{"compound": "P2TeS6", "space_group": "R3", "system": "interstitial H", "method": "HSE06", "(+/−) level relative to the valence band maximum [eV]": 1.20, "(+/−) level's depth below the conduction band minimum [eV]": 0.79}
{"compound": "2H-aluminium nitride", "system": "Ti interstitial", "method": "r²SCAN with HSE06 band edges", "(4+/3+) level relative to the valence band maximum [eV]": 1.05, "(4+/3+) level's depth below the conduction band minimum [eV]": 4.54, "(3+/2+) level relative to the valence band maximum [eV]": 2.34, "(3+/2+) level's depth below the conduction band minimum [eV]": 3.26, "(2+/+) level relative to the valence band maximum [eV]": 3.96, "(2+/+) level's depth below the conduction band minimum [eV]": 1.64}
{"compound": "LaSbS2Br2", "space_group": "P21/c", "system": "O on Br's site, site 4e at 0.34 0.18 0.66", "method": "HSE06", "(+/−) level relative to the valence band maximum [eV]": 0.65, "(+/−) level's depth below the conduction band minimum [eV]": 2.34}
{"compound": "CdZnSe2", "space_group": "P-4m2", "system": "Se on Zn's site", "method": "r²SCAN+rVV10 with HSE06 band edges", "remark": "further charges may be stable", "(2+/+) level relative to the valence band maximum [eV]": 0.04, "(2+/+) level's depth below the conduction band minimum [eV]": 1.80, "(+/0) level relative to the valence band maximum [eV]": 0.45, "donor ionization energy (+/0) [eV]": 1.39, "(0/2−) level relative to the valence band maximum [eV]": 1.48, "(0/2−) level's depth below the conduction band minimum [eV]": 0.36}
{"compound": "Zn5Se4S", "space_group": "R3m", "system": "interstitial H", "method": "DD-RSH-CAM", "(+/−) level relative to the valence band maximum [eV]": 2.08, "(+/−) level's depth below the conduction band minimum [eV]": 1.00}
{"compound": "rubidium bismuth chromium oxide (RbBiCr4O14)", "space_group": "P2_1/c", "system": "N dopant on an O site, site 4e at 0.31 0.1 0.8", "method": "r²SCAN with HSE06 band edges", "remark": "further charges may be stable", "(3+/+) level relative to the valence band maximum [eV]": 1.35, "(3+/+) level's depth below the conduction band minimum [eV]": 2.08, "(+/−) level relative to the valence band maximum [eV]": 1.89, "(+/−) level's depth below the conduction band minimum [eV]": 1.53}
{"compound": "LiTaF6", "space_group": "R-3", "system": "interstitial F", "method": "r²SCAN with HSE06 band edges", "(+/0) level relative to the valence band maximum [eV]": 1.44, "donor ionization energy (+/0) [eV]": 7.17, "acceptor ionization energy (0/−) [eV]": 3.28, "(0/−) level's depth below the conduction band minimum [eV]": 5.33}
{"compound": "wurtzite GaN", "space_group": "P63mc", "system": "Mn on Ga's site next to interstitial Li", "method": "r²SCAN", "(2+/+) level relative to the valence band maximum [eV]": 0.38, "(+/0) level relative to the valence band maximum [eV]": 0.93}
{"compound": "strontium lutetium copper sulfide (SrLuCuS3)", "space_group": "Cmcm", "system": "Mn dopant on a Cu site", "method": "r²SCAN with HSE06 band edges", "remark": "further charges may be stable", "(+/0) level relative to the valence band maximum [eV]": 2.15, "donor ionization energy (+/0) [eV]": 0.12}
{"compound": "wurtzite cadmium(II) selenide", "space_group": "P6_3mc", "system": "F dopant on a Se site", "method": "HSE06", "(+/0) level relative to the valence band maximum [eV]": 1.57, "donor ionization energy (+/0) [eV]": 0.02}
{"compound": "spinel Sc2CdSe4", "system": "Sc interstitial", "method": "HSE06", "(3+/2+) level relative to the valence band maximum [eV]": 1.07, "(3+/2+) level's depth below the conduction band minimum [eV]": 0.29}
{"compound": "SnGeS3", "space_group": "P21/c", "system": "Sb on Sn's site", "method": "HSE06", "remark": "further charges may be stable", "(+/3−) level relative to the valence band maximum [eV]": 1.46, "(+/3−) level's depth below the conduction band minimum [eV]": 0.71}
{"compound": "pyrite-type MgSe2", "space_group": "Pa-3", "system": "Br dopant on a Se site", "method": "r²SCAN with HSE06 band edges", "(+/0) level relative to the valence band maximum [eV]": 0.47, "donor ionization energy (+/0) [eV]": 2.16, "acceptor ionization energy (0/−) [eV]": 1.38, "(0/−) level's depth below the conduction band minimum [eV]": 1.26}
{"compound": "barium zirconium oxide (Ba4Zr3O10)", "space_group": "I4/mmm", "system": "La dopant on a Ba site, site 4e at 0 0 0.3", "method": "HSE06", "remark": "further charges may be stable", "(+/0) level relative to the valence band maximum [eV]": 4.69, "donor ionization energy (+/0) [eV]": 0.00}
{"compound": "NaBr·2H2O", "space_group": "P2_1/c", "system": "H vacancy, site 4e at 0.37 0.51 0.24", "method": "r²SCAN+rVV10 with HSE06 band edges", "(+/0) level relative to the valence band maximum [eV]": 1.35, "donor ionization energy (+/0) [eV]": 4.39, "acceptor ionization energy (0/−) [eV]": 2.04, "(0/−) level's depth below the conduction band minimum [eV]": 3.70}
{"compound": "huntite-type neodymium gallium borate", "system": "Ga vacancy", "method": "r²SCAN with HSE06 band edges", "remark": "4f levels left out", "(2−/3−) level relative to the valence band maximum [eV]": 2.57, "(2−/3−) level's depth below the conduction band minimum [eV]": 4.07}